First-principles data

We ran HSE06 on Ti3VO8 (space group Immm) (under biaxial strain of +1.5% in the (100) plane) and found that its net magnetic moment μ is 0.08 μB per atom.
When BeSe2 (space group C2/m) (under 2 GPa) is calculated with PBEsol, the ρ is 5.125 g cm⁻³, the nearest-neighbor distance averaged over all atoms is 2.377 angstrom and the shortest Be–X distance (X any atom) is 2.377 angstrom.
We ran HSE06+D3 on BiF3 (space group Cmcm) and found that its onset energy of strong light absorption (abs. coeff. 10/μm) is 6.870 eV, its reflectance R at λ = 589 nm is 7.487 %, its 589 nm refractive index is 1.753, its 589 nm extinction coefficient is 0.000, its 193 nm refractive index is 2.266 and its 193 nm extinction coefficient is 0.006. Experimentally, BiF3 (cubic, Fm-3m) has a refractive index of 1.74 (at 589 nm).
When PbSi6CGe6 (space group R3m) is calculated with r2SCAN, the average volume per atom is 21.0 Å³/atom.
We ran MACE-MPA-0 (machine-learned potential) on CoIn2S4 (space group I-4) and found that its formation enthalpy is -0.41 eV/atom.
We ran optB88-vdW on Ti6In2N (space group P-3m1) (remark: doubtful: it includes the strain energy of another functional's geometry) and found that its formation enthalpy is -0.61 eV/atom.
When VPt2S2Se4 (space group P3m1) (spins antiparallel between neighbouring (0001) planes) is calculated with r2SCAN+D3(BJ), the cell length a is 3.592 angstrom, the unit cell dimension c is 16.09 angstrom, the ρ is 7.584 g cm⁻³ and the nearest-neighbor distance averaged over all atoms is 2.469 angstrom.
We ran SCAN on C4H8N2O3 (space group P2_1) (under 3 GPa) and found that its reciprocal of the direction-averaged inverse hole effective mass is 2.114 m_e.
When WMo2IrO8 (space group P2/m) is calculated with LAK, the density of electronic states g(E) within roughly 0.4 eV on either side of the Fermi level is 0.434 states/eV per atom.
We ran r2SCAN on ordered Hf1.5Ti2.5C2SO (space group Pm) and found that its density of electronic states g(E) within roughly 0.4 eV on either side of the Fermi level is 0.361 states/eV per atom.
When Ca2MoO4 (space group Cmce) (under 8 GPa) is calculated with PBEsol, the density of electronic states g(E) within roughly 0.4 eV on either side of the Fermi level is 0.311 states/eV per atom.
We ran r2SCAN on Au2CuSn4 (space group C2/m) (at 1.5 GPa) and found that its longest Sn bond length in the first coordination shell is 3.345 angstrom and its volume change is -1.931 %.